We ran RPBE//rev-vdW-DF2 on the reaction Hf(cyclo[CCHCHCHCH])(NH)Cl* → Hf(NH)Cl* + cyclo[CCHCHCHCH]* on Hf/N-terminated HfN(100) (remark: this method puts whole depositions too far uphill) and found that its reaction energy for separately adsorbed reactants and products is 1.31 eV.
When an O vacancy with added N near the interface of amorphous Al2O3 on monolayer WSe2 (1.7 Å into the amorphous Al2O3 from interface 1) is calculated with r2SCAN+rVV10 (remark: one site in one model; not checked against measurements), the passivation reaction energy (negative if exothermic) exchanging atoms with N2 molecules at a Fermi level at mid-gap of monolayer WSe2 is -1.15 eV and the passivation reaction energy (negative if exothermic) from NH3, releasing 3/2 H2 (Fermi level at mid-gap of monolayer WSe2) is -0.15 eV.
When the reaction Mg-O + HF → Mg-F + H-O of one molecule with one Mg-O bond in a-MgAl2O4 (one 2.12 Å bond taken as a low-product site, its attacked Mg bound to 5 O and its leaving O bound to 1 Al and 3 Mg at 83°, 88° and 128° to the bond) is calculated with PBE0-D3(BJ) on r2SCAN+rVV10 geometries (remark: a learned potential made the glass), the calculated band gap at Γ of the host cell before the molecule is added is 6.06 eV.
We ran r2SCAN+rVV10 on the etch step HBr(g) → Br (on 2 Zn) + H (on 1 O), with the surface's O-Zn formed, and F-Zn and O-Zn parted (HBr splitting its H-Br bond, starting over Zn and O) on fluorinated ZnO(10-10) (wurtzite) with an F coverage of 11.9 nm⁻² (in-plane cell area of 1.34 nm²) (remark: not checked against measurements; the surface is metastable, as it has a lower form) and found that its adsorption energy E_ads before reaction (negative = exothermic) is -0.38 eV and its ΔE (separated reactants → product) is -1.29 eV.